| compound | space group | method | result |
|---|---|---|---|
| LiBaPt2Sn2 | P-3m1 | DFT-r2SCAN | imaginary part of the interband dielectric function at 3 eV 7.3; imaginary part of the interband dielectric function at 5 eV 6.3 |
| Pd4 Zr3 | R-3 | DFT-r2SCAN | imaginary part of the interband dielectric function at 0.5 eV 84; imaginary part of the interband dielectric function at 0.75 eV 56; imaginary part of the interband dielectric function at 1 eV 39; imaginary part of the interband dielectric function at 1.25 eV 29; imaginary part of the interband dielectric function at 1.5 eV 23; imaginary part of the interband dielectric function at 2 eV 14 |
| Rh1 V4 W3 | Pmmm | DFT-r2SCAN | imaginary part of the interband dielectric function at 3 eV 23; imaginary part of the interband dielectric function at 5 eV 16 |
| Ge2 La5 Pt1 | Pbam | DFT-r2SCAN | imaginary part of the interband dielectric function at 0.5 eV 52; imaginary part of the interband dielectric function at 0.75 eV 44; imaginary part of the interband dielectric function at 1 eV 32; imaginary part of the interband dielectric function at 1.25 eV 27; imaginary part of the interband dielectric function at 1.5 eV 26; imaginary part of the interband dielectric function at 2 eV 16 |
| Ac2 Mg1 Yb1 | Fm-3m | DFT-r2SCAN | imaginary part of the interband dielectric function at 0.5 eV 51; imaginary part of the interband dielectric function at 0.75 eV 44; imaginary part of the interband dielectric function at 1 eV 32; imaginary part of the interband dielectric function at 1.25 eV 32; imaginary part of the interband dielectric function at 1.5 eV 21; imaginary part of the interband dielectric function at 2 eV 21 |
| Rh4 Zn1 | I4/m | DFT-r2SCAN | imaginary part of the interband dielectric function at 3 eV 15; imaginary part of the interband dielectric function at 5 eV 5.5 |
| Co3 Cu1 Sc4 | P4/mmm | DFT-r2SCAN | imaginary part of the interband dielectric function at 3 eV 15; imaginary part of the interband dielectric function at 5 eV 8.9 |
| Ag3 Al2 Mg1 | P4/mmm | DFT-r2SCAN | imaginary part of the interband dielectric function at 0.5 eV 37; imaginary part of the interband dielectric function at 0.75 eV 16; imaginary part of the interband dielectric function at 1 eV 39; imaginary part of the interband dielectric function at 1.25 eV 44; imaginary part of the interband dielectric function at 1.5 eV 34; imaginary part of the interband dielectric function at 2 eV 24 |
| C15 ZrZn$_2$ | - | DFT-r2SCAN | imaginary part of the interband dielectric function at 0.5 eV 38; imaginary part of the interband dielectric function at 0.75 eV 45; imaginary part of the interband dielectric function at 1 eV 40; imaginary part of the interband dielectric function at 1.25 eV 41; imaginary part of the interband dielectric function at 1.5 eV 26; imaginary part of the interband dielectric function at 2 eV 17 |
| Al4 Ge2 Mo3 | C2 | DFT-r2SCAN | imaginary part of the interband dielectric function at 3 eV 17; imaginary part of the interband dielectric function at 5 eV 18 |
| Pd$_4$S (tetrapalladium sulfide) | P-42$_1$c | DFT-r2SCAN | imaginary part of the interband dielectric function at 3 eV 13; imaginary part of the interband dielectric function at 5 eV 7.3 |
| Li5 Pd6 Sc1 | Cmmm | DFT-r2SCAN | imaginary part of the interband dielectric function at 0.5 eV 27; imaginary part of the interband dielectric function at 0.75 eV 29; imaginary part of the interband dielectric function at 1 eV 24; imaginary part of the interband dielectric function at 1.25 eV 21; imaginary part of the interband dielectric function at 1.5 eV 20; imaginary part of the interband dielectric function at 2 eV 19 |
| Au6 Pd2 Ti1 | C2/m | DFT-r2SCAN | imaginary part of the interband dielectric function at 0.5 eV 65; imaginary part of the interband dielectric function at 0.75 eV 42; imaginary part of the interband dielectric function at 1 eV 35; imaginary part of the interband dielectric function at 1.25 eV 32; imaginary part of the interband dielectric function at 1.5 eV 37; imaginary part of the interband dielectric function at 2 eV 40 |
| Mg2Pd4Ag3 | C2/m | DFT-r2SCAN | imaginary part of the interband dielectric function at 3 eV 8.5; imaginary part of the interband dielectric function at 5 eV 4.2 |
| Sn2Se2S | Immm | r²SCAN+rVV10 | imaginary part of the interband dielectric function at 3 eV 13; imaginary part of the interband dielectric function at 5 eV 8.9 |
| C2 Sc1 Zr2 | Immm | DFT-r2SCAN | imaginary part of the interband dielectric function at 0.5 eV 17; imaginary part of the interband dielectric function at 0.75 eV 22; imaginary part of the interband dielectric function at 1 eV 19; imaginary part of the interband dielectric function at 1.25 eV 19; imaginary part of the interband dielectric function at 1.5 eV 15; imaginary part of the interband dielectric function at 2 eV 11 |